Calculated properties

Cu3Au-type Ni₃In, +2.4% uniaxial strain along [001], other dimensions held by DFT (r2SCAN) -> lowest optical phonon frequency at Γ (imaginary shown as negative) 125.3 1/cm